Calculated properties

4H-silicon carbide, Ge$_{C}$, 4H polytype, hexagonal (h) C site, charge +1, 1 unpaired electron, no free-carrier scattering, 1e20 defects/cm³, averaged over directions by HSE06 (partly with r2SCAN force constants) + T-matrix and Boltzmann transport (remark: the same calculation in r2SCAN missed its lab check on dopants that give free carriers; the defect's scattering is probably a little low; leaves out scattering by the defect's spin or reorientation; rough, as its electronic state depends on the k-points; the force constants are rough) → lattice thermal conductivity κ$_{L}$ at room temperature including only the force-constant perturbation of the defect 182 W/(m·K)